Simulation summary

crystal & system & theory & remark & lattice parameter along the metal-oxygen chain axis [Å] & lattice constant along the halide-bridged axis [Å] & vertical centre-to-centre distance between the highest and lowest atoms [Å] & metal dimerization, long minus short metal-metal distance across the halogen bridges [Å] & in-plane 2D polarization [pC/m] & metal-ion effective charge averaged over its polar off-centering [e] \\
\hline
monolayer NbOCl$_2$ (NbOI$_2$ type) & biaxial strain of -1%, optimized from a polar starting geometry & r2SCAN+rVV10 & not checked against measurements & 3.827 & 6.613 & 3.92 & 0.797 & 101 & 10.2 \\